Simulation summary

compound & space group & case & functional & lattice constant a [Å] & b-axis length [Å] & cell parameter along the c axis [Å] & ρ [g/cc] & mean distance to the closest neighbouring atom [Å] & smallest first-neighbour distance of cobalt [Å] \\
\hline
monoclinic iron cobalt boride Fe$_{3}$CoB$_{4}$ & No. 6 & -2.25% (001) biaxial strain & DFT (PBE) & 3.881 & 2.903 & 5.510 & 7.214 & 1.931 & 2.079 \\